Calculated properties

PET-MAD-S 1.6+D3(BJ) (machine-learned potential) gives MgTa2Se3S (No. 31) a vt (polycrystal) of 2.644 km s⁻¹ and a ΘD (elastic) of 322.8 K.
HSE06 predicts that F replacing O (FO) in MnPbTeO6 (No. 149) (5.56% F substitution) (remark: not the ground state) has a length of lattice vector a of 5.129 Å, a c-axis length of 5.461 Å, an avg. dopant–NN distance (2 neighbors) of 2.172 Å and a per-atom volume change ΔV/V0 of 1.914 %.